## ScIn3S6 (R3), carriers: holes, per-atom: 0.1
DFT (PBEsol) results
superconducting critical temperature Tc at a hole concentration of 0.1 per atom: 2.6 K
Tc (anisotropic, 0.1 holes/atom): 3.0 K
electron-phonon coupling constant λ at a doping of 0.1 holes per atom: 0.57
logarithmic average phonon frequency ω_log at 0.1 holes per atom: 13.0 meV